[r²SCAN+rVV10] triclinic YPSe3S in P-1, No. 2, 300 K: median mean free path of heat-carrying phonons = 28 nm, median group velocity of heat-carrying phonons = 1.7 km s⁻¹, median relaxation time of heat-carrying phonons = 15 ps
[DFT-r2SCAN] cubic CuCo4GaS8 in F-43m, No. 216, 300 K: median mean free path of heat-carrying phonons = 170 nm, median group velocity of heat-carrying phonons = 3.5 km s⁻¹, median relaxation time of heat-carrying phonons = 45 ps
[DFT-r2SCAN] alpha-titanium carbosilicide, 300 K: median mean free path of heat-carrying phonons = 81 nm, median group velocity of heat-carrying phonons = 5.0 km s⁻¹, median relaxation time of heat-carrying phonons = 14 ps
[r²SCAN+U+rVV10] hexagonal Cs3V2Br9 in P63/mmc, No. 194, 300 K: median mean free path of heat-carrying phonons = 8.9 nm, median group velocity of heat-carrying phonons = 1.3 km s⁻¹, median relaxation time of heat-carrying phonons = 5.8 ps
[r²SCAN+rVV10] hexagonal Te2Se in P63mc, No. 186, 300 K: median mean free path of heat-carrying phonons = 17 nm, median group velocity of heat-carrying phonons = 1.5 km s⁻¹, median relaxation time of heat-carrying phonons = 10 ps
[DFT-r2SCAN] N-phase sodium metaniobate, 600 K: median mean free path of heat-carrying phonons = 3.0 nm, median group velocity of heat-carrying phonons = 3.1 km s⁻¹, median relaxation time of heat-carrying phonons = 1.0 ps
[r²SCAN+U] monoclinic CrNb2O6 in C2/c, No. 15, 600 K: median mean free path of heat-carrying phonons = 11 nm, median group velocity of heat-carrying phonons = 3.2 km s⁻¹, median relaxation time of heat-carrying phonons = 3.3 ps
[r²SCAN+rVV10] orthorhombic CrSBr (chromium thiobromide) in Pmmn, No. 59, 600 K: median mean free path of heat-carrying phonons = 14 nm, median group velocity of heat-carrying phonons = 2.6 km s⁻¹, median relaxation time of heat-carrying phonons = 5.5 ps
[DFT-r2SCAN] rhombohedral MgTe6O13 in R-3, No. 148, 600 K: median mean free path of heat-carrying phonons = 17 nm, median group velocity of heat-carrying phonons = 2.3 km s⁻¹, median relaxation time of heat-carrying phonons = 6.2 ps
[r²SCAN+U] monoclinic NiWO4 (nickel tungsten oxide) in C2/m, No. 12, 600 K: median mean free path of heat-carrying phonons = 30 nm, median group velocity of heat-carrying phonons = 2.6 km s⁻¹, median relaxation time of heat-carrying phonons = 7.1 ps
[DFT-r2SCAN] rhombohedral Nb2Ru3Sn2 in R3m, No. 160, 600 K: median mean free path of heat-carrying phonons = 23 nm, median group velocity of heat-carrying phonons = 2.8 km s⁻¹, median relaxation time of heat-carrying phonons = 6.8 ps
[DFT-r2SCAN] monoclinic GaAlS3 in Cc, No. 9, 600 K: median mean free path of heat-carrying phonons = 45 nm, median group velocity of heat-carrying phonons = 2.7 km s⁻¹, median relaxation time of heat-carrying phonons = 14 ps